{"compound": "KRbTa2O6", "space_group": "C2/m", "method": "LDA", "remark": "doubtful: it includes the strain energy of another functional's geometry", "excess enthalpy over a mechanical mixture of C2/m RbTaO3 and C2/m KTaO3 [meV/atom]": -2.076}